Computed values

Q: What does HISS give for the (001) surface of CmAs (Fm3̄m) (film thickness 14.5 Å)?
A: The N(E) within ~0.2 eV of EF is 0.054 states/eV per atom, the spin polarisation near the Fermi level is 96.79 % and the max. atomic spin moment ms is 6.840 μ_B.

Q: What does HSE06 give for a (100) film of CaRuSn (about 9 Å thick (on the ordered crystal's own axes))?
A: The N(E) within ~0.2 eV of EF is 0.299 states/eV per atom.

Task: estimate the HSEsol result for a (101)-oriented film of Ti₄SiBi₂ (thickness t ≈ 9 Å (ordered-cell indices)).
Answer: N(E) within ~0.2 eV of EF 0.640 states/eV per atom

Q: What does PBEsol give for the (010) surface of In₄AsSb₃ (C2/m) (film thickness 8.3 Å)?
A: The N(E) within ~0.2 eV of EF is 0.536 states/eV per atom.

Q: What does HISS give for the (100) surface of Al₅Ni₂Nb (I4/mmm) (film thickness 3.9 Å)?
A: The N(E) within ~0.2 eV of EF is 0.307 states/eV per atom.

Task: estimate the rev-vdW-DF2 result for Al₅Ti (C2/m).
Answer: N(E) within ~0.2 eV of EF 0.695 states/eV per atom

Task: estimate the r2SCAN result for the (100) surface of V₄N₃ (I4/mmm) (film thickness 4.0 Å).
Answer: N(E) within ~0.2 eV of EF 0.523 states/eV per atom

Task: estimate the MGGAC result for the (112̄0) surface of In₃AgLa₂ (P3m1) (film thickness 9.8 Å).
Answer: N(E) within ~0.2 eV of EF 0.691 states/eV per atom

Task: estimate the AM05 result for the (001) surface of CaZnSn (Pnma) (15.9 Å film).
Answer: N(E) within ~0.2 eV of EF 0.223 states/eV per atom

Task: estimate the PBEsol result for WTa₂Ge₆ (C222).
Answer: N(E) within ~0.2 eV of EF 0.307 states/eV per atom, modulus of rigidity (Hill average) 119.5 GPa, aggregate Young's modulus Y (VRH) 291.3 GPa, Poisson's ratio νH in the Hill approximation 0.219, polycrystalline longitudinal elastic wave velocity vl 5.336 km/s and isotropic aggregate VS 3.200 km/s

Q: What does HSE12s give for Ga-III?
A: The N(E) within ~0.2 eV of EF is 0.320 states/eV per atom and the average vF is 19.43 10⁵ m/s.

Q: What does PBEsol give for Pd3Au2In2Sn (R3m)?
A: The N(E) within ~0.2 eV of EF is 0.361 states/eV per atom.